The (51-1) surface plane of Hg4 Mg8 S15 Se1 Zn4 [Cm] was studied in r2SCAN meta-GGA, where its γ<sub>surf</sub> equals 0.52 J/m2.
The (31-42) surface plane of Ga3 O7 P1 [R3m] was studied in r2SCAN meta-GGA (remark: may be polar), where its γ<sub>surf</sub> equals 1.55 J/m2.
Within r2SCAN meta-GGA, the (100) surface of BaW2O6 [Cmcm] is found to have a γ<sub>surf</sub> of 1.14 J/m2.
Within r2SCAN meta-GGA, the (102) surface plane of Ag1 Bi1 S1 [Pnma] is found to have a γ<sub>surf</sub> of 0.32 J/m2.